DFT results

| crystal | symmetry | functional | states at the Fermi level per eV per atom of its element (Sc 3d) | states at the Fermi level per eV per atom of its element (Pd 4d) | states at the Fermi level per eV per atom of its element (Au 5d) |
|---|---|---|---|---|---|
| Sc₂Pd₃Au₃ | R32, no. 155 | DFT-r2SCAN | 0.90 | 0.19 | 0.077 |